W3Ga (Pm-3n) by MACE-MPA-0 (machine-learned potential) => atomic volume 15.6 Å^3/atom
AgCu2PTe4 (I-42m) by N12 => formation enthalpy 0.02 eV/atom
TaNb6Co6 (R-3m) by SevenNet-l3i5 (machine-learned potential) => single-crystal elastic constant C44 26.22 GPa, ν_VRH 0.407, aggregate compressional wave velocity V_P 5.304 km/s, polycrystalline transverse sound velocity 2.104 km/s, elastic-constant Debye temperature T_D 291.2 K
Nb5V2 (R-3m) by PET-OMat-S (machine-learned potential) => atomic volume 17.0 Å^3/atom
Na2LiWO3Cl3 (R3) by r²SCAN => formation enthalpy -2.03 eV/atom
MgAl2Se4 (Ima2), ordered C2 structure by DFT-LDA (remark: doubtful: it includes the strain energy of another functional's geometry) => formation enthalpy -0.95 eV/atom
BaB2GeO6 (R-3) by DFT-LDA (remark: doubtful) => direction-averaged hole mass m_h (harmonic mean) 2.256 m_0
LiAgHgSnS3Te (P1) by r²SCAN => atomic volume 25.8 Å^3/atom